Calculations on Pb3ZrTi2O9 (space group Pm) (-1.5% uniaxial strain along [010], other dimensions held) with DFT-PBEsol yield an energy difference ΔE with respect to the unstrained lattice of 2.137 meV per atom and a σ$_{uniaxial}$ (tensile > 0) of -3.503 GPa. Calculations on AlAsS$_{2}$Se$_{2}$ (space group No. 81) (+1% uniaxial strain along [110]) with PBE+D3(BJ) yield an energy difference ΔE with respect to the unstrained lattice of 0.052 meV per atom and a σ$_{uniaxial}$ (tensile > 0) of 0.082 GPa. Calculations on ordered Ge$_{1.5}$Si$_{1.5}$N$_{4}$ (space group No. 174) (+2.4% biaxial strain in the (0001) plane) with DFT-PBEsol yield an energy difference ΔE with respect to the unstrained lattice of 18.65 meV per atom and a ⟨σ$_{∥}$⟩ (tension positive) of 10.66 GPa. With MACE-MPA-0+D3(BJ) (machine-learned potential), we obtain for Ti$_{2}$ZrBa$_{3}$O$_{9}$ (space group No. 65) (-3% uniaxial strain along [100]) an energy difference ΔE with respect to the unstrained lattice of 10.52 meV per atom and a σ$_{uniaxial}$ (tensile > 0) of -8.401 GPa. With rev-vdW-DF2, we obtain for Ta3Nb3Br16 (space group Cm) (+1% biaxial strain in the (001) plane) an energy difference ΔE with respect to the unstrained lattice of 1.977 meV per atom and a ⟨σ$_{∥}$⟩ (tension positive) of 1.213 GPa. Calculations on rock-salt PbSe (-2% uniaxial strain along [111]) with PET-OMAD-S (machine-learned potential) yield an energy difference ΔE with respect to the unstrained lattice of 0.973 meV per atom and a σ$_{uniaxial}$ (tensile > 0) of -0.535 GPa. Calculations on FeNaAs (space group No. 129) (+2% uniaxial strain along [001], other dimensions held) with PET-OMat-S (machine-learned potential) yield an energy difference ΔE with respect to the unstrained lattice of 0.954 meV per atom and a σ$_{uniaxial}$ (tensile > 0) of 0.797 GPa. With rigid-ion Morse (force field), we obtain for rutile GeO2 (space group P42/mnm) (+3% biaxial strain in the (001) plane, other dimensions held) an energy difference ΔE with respect to the unstrained lattice of 28.46 meV per atom and a ⟨σ$_{∥}$⟩ (tension positive) of 14.56 GPa. With Tersoff (force field), we obtain for ordered Ge$_{0.75}$Si$_{0.25}$ (space group No. 160) (-2% biaxial strain in the (10-10) plane) an energy difference ΔE with respect to the unstrained lattice of 10.21 meV per atom and a ⟨σ$_{∥}$⟩ (tension positive) of -3.862 GPa. With SevenNet-0+D3(BJ) (machine-learned potential), we obtain for stannite HgCu$_{2}$GeS$_{4}$ (space group No. 121) (+2.25% uniaxial strain along [110]) an energy difference ΔE with respect to the unstrained lattice of 1.869 meV per atom and a σ$_{uniaxial}$ (tensile > 0) of 1.382 GPa. Calculations on cubic perovskite AlLaO$_{3}$ (+0.75% shear strain between [110] and [001]) with PET-OMat-S (machine-learned potential) yield an energy difference ΔE with respect to the unstrained lattice of 0.298 meV per atom and a σ$_{shear}$ of 1.125 GPa. With SevenNet-0 (machine-learned potential), we obtain for LiAsO$_{3}$ (space group No. 167) (+1.5% biaxial strain in the (0001) plane, other dimensions held) an energy difference ΔE with respect to the unstrained lattice of 2.390 meV per atom and a ⟨σ$_{∥}$⟩ (tension positive) of 2.070 GPa. Calculations on rock-salt PbTe (+1.2% uniaxial strain along [001]) with MACE-MPA-0 (machine-learned potential) yield an energy difference ΔE with respect to the unstrained lattice of 1.347 meV per atom and a σ$_{uniaxial}$ (tensile > 0) of 1.000 GPa. With AM05, we obtain for ordered In$_{0.5}$Ga$_{0.5}$N (space group No. 156) (+2.4% uniaxial strain along [0001], other dimensions held) an energy difference ΔE with respect to the unstrained lattice of 7.051 meV per atom and a σ$_{uniaxial}$ (tensile > 0) of 7.015 GPa. Calculations on SiC (space group No. 38) (+3% biaxial strain in the (001) plane, other dimensions held) with Tersoff (force field) yield an energy difference ΔE with respect to the unstrained lattice of 28.00 meV per atom and a ⟨σ$_{∥}$⟩ (tension positive) of 13.02 GPa. Calculations on PtIrSi$_{2}$ (space group No. 26) (+3.6% shear strain between [010] and [100]) with PET-MAD-S 1.6 (machine-learned potential) yield an energy difference ΔE with respect to the unstrained lattice of 7.413 meV per atom and a σ$_{shear}$ of 4.495 GPa.